Computed values

tetragonal AlKTe2 (space group No. 140); r²SCAN+rVV10; volume 31.7 Å³/atom